| Compound | Space group | Case | Method | Remark | Result |
|---|---|---|---|---|---|
| dehydrated a-SiO2 (strained, exposed Si sites, 1.4 free OH nm⁻²) | - | B atom (in BF2; bonded to 2 F, and to O of the surface) of reacted BF3 (split into BF2 (on O) and F (on Si)), 0.69 nm⁻² coverage | PBEsol ΔSCF on r²SCAN+rVV10 geometries | not checked against measurements; one small patch, and a learned potential made the glass; the surface is metastable, as it has a lower form; other products may be lower | core-level B 1s binding-energy shift (relative to B bonded to 3 F in gaseous BF3) -1.98 eV |
| Cl-passivated Si(001)-(2×1) with rebonded SB step edges | - | reaction SiH2(g) + Cl* → SiH2Cl* (insertion in a surface bond) at a surface Si atom that is rebonded to a step, 4.73 nm² slab cell | r²SCAN+rVV10 | not checked against measurements; a higher saddle may lie on the way | activation barrier (from the adsorbed state) 1.26 eV |
| a shorted capacitor of polar (Pca21) Hf0.5Zr0.5O2 (001) between Mo(110) electrodes | - | 8 cation planes thick, ordered alloy, bcc Mo strained to fit the film, abrupt single-domain model, polarization counted from cubic fluorite, with 1/6 O added for each outermost cation at its top interface, polarized toward the top interface | PBEsol on r²SCAN+rVV10 geometries | not checked against measurements | shift of the top interface's electron barrier from the stoichiometric interface's 0.13 eV |
| amorphous Ta2O5 network | - | reaction Ta-O + H2 → Ta-H + H-O of one molecule with one Ta-O bond, TS structure for a 2.02 Å scissile bond chosen as representative, where the attacked tantalum has 6 O ligands and the leaving oxygen binds 2 Ta at 167° to the bond | r²SCAN+rVV10 | a learned potential made the glass; reducing the cations instead may be far more favourable; the attacked bond doesn't fully break; a higher saddle may lie on the way | imaginary wavenumber with the rest of the glass held still 337 cm-1; distance from the attacked Ta to the leaving O 2.29 Å; distance from the attacked Ta to the molecule's attacking H 1.80 Å; distance from the molecule's attacking H to the transferred H 1.58 Å; distance from the leaving O to the transferred H 0.99 Å |
| first transition state in the aqueous cleavage of the In-O bond of In(OH)2(H2O)-OZn(OH)(H2O)2 (a cluster model of an oxide of In, Ga, Zn or Sn, such as IGZO or ITO) by H2O2 (keeping its O-O bond) | - | 3 further explicit waters, etchant at 1 mol/L, a path on which the metal first binds the new group; at this point: In-O forms | B3LYP-D4/C-PCM | - | In-O distance (bond to the leaving group) 2.139 Å; magnitude of the imaginary frequency 58 cm-1; In-O distance (forming bond) 3.047 Å; angle between the forming bond and the bond to the leaving group 64 degrees |
| hafnium monosilicide (HfSi) | Pnma, no. 62 | (210) surface plane, outer planes as cut: Hf2/Hf2/Si2/Si2 at depths of 0.0/0.5/0.7/2.4 Å, axes: 6.9 × 3.8 × 5.2 Å | r²SCAN+rVV10//rev-vdW-DF2 | not checked against measurements | work function 3.5 eV |
| hydrogen interstitial in a-InGaZnO4 | - | sample #3, 168 atoms | r²SCAN + transition-state theory | a learned potential made the glass; not checked against measurements | ratio of the proton's diffusivity to the deuteron's (at 100 °C) 1.8; ratio of the proton's diffusivity to the deuteron's (at 200 °C) 1.6; ratio of the proton's diffusivity to the deuteron's (at 300 °C) 1.6; ratio of the proton's diffusivity to the deuteron's (at 400 °C) 1.5 |
| amorphous indium gallium zinc oxide (In:Ga:Zn = 3:2:1 in atomic ratio) with interstitial oxygen | - | at a site where it rests at charge 0 as a peroxide ion, with O bonded to In at 2.14 Å, In at 2.14 Å, and O bonded to Zn at 1.96 Å, In at 2.24 Å, Zn at 2.30 Å | DD-PBE0 | a learned potential made the glass; not checked against measurements, and a related check on crystals missed; a single hole may be bound too weakly; one site in one model | transition level below conduction band (0/-1) 1.37 eV; transition level below conduction band (-1/-2) 1.50 eV; transition level above valence band (0/-1) 1.91 eV; transition level above valence band (-1/-2) 1.78 eV |
| polar o-phase (Pca21) HfO2 (001) film with 6 layers of metal ions and vacuum on both sides | - | polar axis c, in-plane lattice relaxed, with areas as cut, with 1 × (OH⁻ added on the positive face and H⁺ added on the negative face) per 26 Å² cell | HSE06 on r²SCAN+rVV10 geometries | not checked against measurements; sensitive to the arrangement of H | vacuum level at the polarization's positive face minus that at its negative face 0.19 eV |
| RuF5 adsorbed on the Al-terminated RuAl(100) surface | - | - | rev-vdW-DF2 | - | shortest bond from adsorbate Ru to surface Al 2.73 Å; shortest bond from adsorbate Ru to surface Ru 3.08 Å; shortest bond from adsorbate F to surface Al 1.78 Å; longest Ru-F bond length within the adsorbate 2.11 Å |
| reaction Ti(CH3CH(CH3)O)4* + H* → Ti(CH3CH(CH3)O)3* + CH3CH(CH3)OH* on N/Ti-terminated TiN(100) | - | - | optB88-vdW//rev-vdW-DF2 | the same calculation in rev-vdW-DF2 missed its lab check; the saddle is only one stage's, and another may be higher; DFT didn't follow the whole path | activation barrier from the separately adsorbed reactants 1.78 eV |
| 0.25 ML O(hcp)/Ru(0001)-(2×2) | - | surface O atom (bonded to 3 Ru, and to Al of the adsorbate; 0.1 Å above the adsorbate-free surface's top heavy atom) beside intact adsorbed AlMe3, 0.99 nm⁻² coverage | r²SCAN ΔSCF on r²SCAN+rVV10 geometries | its lab check passed, but had no case like this; partly dissociated, with a bond stretched by over 18%; at best metastable, as a reacted form is lower | core-level O 1s binding energy (from the Fermi level, calibrated to one measured line) 530.66 eV |
| a-In–Ga–Zn–O with cation ratio In:Ga:Zn = 1:2:1 | - | O atom (bonded to 1 In, 1 Ga and 1 Zn at 1.81 to 2.25 Å), pristine structure from quench run 3 | r2SCAN | such values missed their lab check; a learned potential made the glass; the sign means little, as η is near 1 | quadrupole coupling C_Q of ¹⁷O 4.22 MHz; field-gradient asymmetry η 0.99 |
| surface step NiCl2* + SiH3* → NiCl* + SiH3Cl* on the Ni/Si-terminated (111) face of NiSi | - | - | optB88-vdW//rev-vdW-DF2 | the same calculation in rev-vdW-DF2 missed its lab check; a lower minimum lies just before the saddle; further bonds break past the saddle; the top lies below the separated reactants or products | activation barrier from the separately adsorbed reactants 0.41 eV |
| interstitial O in amorphous In-Zn oxide (In:Zn = 5:1) | - | at a site where it rests at charge 0 as a peroxide ion, with O bonded to In at 2.13 Å, In at 2.21 Å, and O bonded to In at 2.14 Å, In at 2.33 Å, In at 2.63 Å | HSE06 (relaxed in HSE06) | a learned potential made the glass; not checked against measurements, and a related check on crystals missed; one site in one model | transition level below conduction band (0/-1) -0.12 eV; transition level below conduction band (-1/-2) 0.92 eV; transition level above valence band (0/-2) 1.44 eV; transition level above valence band (0/-1) 1.95 eV; transition level above valence band (-1/-2) 0.92 eV |
| CH3C(O)CCCH2* on mixed Ru/Si-terminated RuSi(110) (CsCl structure) | - | - | RPBE//rev-vdW-DF2 | the same calculation in rev-vdW-DF2 missed its lab check | formation energy (against CH4(g), H2O(g) and H2(g)) 7.46 eV |